First-principles data

Q: What does SOGGA give for monoclinic Ta₄Te₅Se (space group Pm, #6) (remark: doubtful: it includes the strain energy of another functional's geometry)?
A: The alloy formation enthalpy from the P21/m parent compounds Ta₂Se₃ and Ta₂Te₃ is -25.89 meV/atom.